Calculated properties

At the r2SCAN level, SbBO₄ in I4₁/amd, tetragonal shows a Sb root mean square displacement (1D RMSD) at 0 K of 0.027 Å, a B root mean square displacement (1D RMSD) at 0 K of 0.049 Å and an O root mean square displacement (1D RMSD) at 0 K of 0.050 Å.
At the r2SCAN level, ullmannite-type PdSbS in P2₁3, cubic shows a Pd root mean square displacement (1D RMSD) at 0 K of 0.037 Å, a Sb root mean square displacement (1D RMSD) at 0 K of 0.036 Å and a S root mean square displacement (1D RMSD) at 0 K of 0.051 Å.
At the r2SCAN level, AlCa₃P₃ in Cmce, orthorhombic shows a Ca root mean square displacement (1D RMSD) at 0 K of 0.054 Å, an Al root mean square displacement (1D RMSD) at 0 K of 0.051 Å and a P root mean square displacement (1D RMSD) at 0 K of 0.054 Å.
At the r2SCAN level, BaCaH₂P₂O₈ in P2₁/c, monoclinic shows a Ba root mean square displacement (1D RMSD) at 0 K of 0.039 Å, a Ca root mean square displacement (1D RMSD) at 0 K of 0.050 Å, a H root mean square displacement (1D RMSD) at 0 K of 0.122 Å, a P root mean square displacement (1D RMSD) at 0 K of 0.043 Å and an O root mean square displacement (1D RMSD) at 0 K of 0.063 Å.
According to r2SCAN, Cu₃Ti₃O in Fd3̄m, cubic has a Ti root mean square displacement (1D RMSD) at 0 K of 0.043 Å, a Cu root mean square displacement (1D RMSD) at 0 K of 0.042 Å and an O root mean square displacement (1D RMSD) at 0 K of 0.051 Å.
At the r2SCAN level, ZnKB₃O₆ in P1̄, triclinic shows a K root mean square displacement (1D RMSD) at 0 K of 0.061 Å, a Zn root mean square displacement (1D RMSD) at 0 K of 0.044 Å, a B root mean square displacement (1D RMSD) at 0 K of 0.055 Å and an O root mean square displacement (1D RMSD) at 0 K of 0.061 Å.
At the r2SCAN level, SnTiGeO₆ in P3̄1c, trigonal shows a Ti root mean square displacement (1D RMSD) at 0 K of 0.038 Å, a Sn root mean square displacement (1D RMSD) at 0 K of 0.030 Å, a Ge root mean square displacement (1D RMSD) at 0 K of 0.034 Å and an O root mean square displacement (1D RMSD) at 0 K of 0.051 Å.
According to r2SCAN, lanthanum fluorosulfide (LaSF) in P6₃/mmc, hexagonal has a La root mean square displacement (1D RMSD) at 0 K of 0.035 Å, a S root mean square displacement (1D RMSD) at 0 K of 0.054 Å and a F root mean square displacement (1D RMSD) at 0 K of 0.062 Å.
At the r2SCAN level, zinc germanium arsenide (ZnGeAs₂) in P4̄m2, tetragonal shows a Zn root mean square displacement (1D RMSD) at 0 K of 0.047 Å, a Ge root mean square displacement (1D RMSD) at 0 K of 0.041 Å and an As root mean square displacement (1D RMSD) at 0 K of 0.041 Å.
At the r2SCAN level, SnIn₄MgS₈ in R3m, rhombohedral shows a Mg root mean square displacement (1D RMSD) at 0 K of 0.060 Å, an In root mean square displacement (1D RMSD) at 0 K of 0.043 Å, a Sn root mean square displacement (1D RMSD) at 0 K of 0.044 Å and a S root mean square displacement (1D RMSD) at 0 K of 0.055 Å.
At the r2SCAN+rVV10 level, Cs₂Te₂ in Pbam, orthorhombic shows a Cs root mean square displacement (1D RMSD) at 0 K of 0.050 Å and a Te root mean square displacement (1D RMSD) at 0 K of 0.048 Å.
At the r2SCAN level, cubic zinc indium sulfide in Fd3̄m, cubic shows a Zn root mean square displacement (1D RMSD) at 0 K of 0.048 Å, an In root mean square displacement (1D RMSD) at 0 K of 0.040 Å and a S root mean square displacement (1D RMSD) at 0 K of 0.050 Å.